* InGa2N2Sb (No. 8): MACE-MPA-0 (machine-learned potential) (remark: without LO-TO splitting) maximum zone-center phonon frequency (no LO-TO splitting) 544 1/cm
* RbPbH2 (No. 5): DFT (LDA) enthalpy of formation -0.1 eV atom⁻¹
* Ni3ZnAl2 (P4/mmm): DFT-r2SCAN product of resistivity and electron mean free path along the c direction 8.091 10⁻¹⁶ Ω m²
* KNaBa2Br6 (R3), +0.75% biaxial strain in the (0001) plane: PET-OMat-S (machine-learned potential) cell volume per atom 41 Å³ per atom